DFT results

crystal & space group & theory & remark & result \\
\hline
WAgLiO$_4$ & I$\bar{4}$, tetragonal & HSE06+BSE & - & E$_b$ (lowest direct exciton) 1.338 eV; optical gap (lowest bright exciton) 3.499 eV; refractive index at 589 nm including excitonic effects 1.967 \\
ordered Nb$_{0.75}$Ta$_{0.25}$Ti & P4/mmm, tetragonal & MACE-MPA-0 (machine-learned potential) & doubtful: it relaxed to a cell whose proportions differ from the given one's by over 8% & elastic stiffness constant C$_{44}$ 17.24 GPa; Poisson's ratio (Voigt–Reuss–Hill average) 0.428 \\
ZnNi$_2$PdY$_4$ & R$\bar{3}$m, rhombohedral & MACE-MPA-0 (machine-learned potential) & - & elastic stiffness constant C$_{44}$ 29.75 GPa; Poisson's ratio (Voigt–Reuss–Hill average) 0.331; aggregate compressional wave velocity V$_P$ 4.225 km/s; polycrystalline transverse sound velocity 2.122 km/s; Debye characteristic temperature from elastic data 256.6 K \\
Sn$_3$Pd$_3$Cu$_4$ & P3m1, trigonal & DFT-r2SCAN & doubtful & mean density of states in a window of roughly ±0.2 eV centred on E$_F$ 0.446 states/eV per atom \\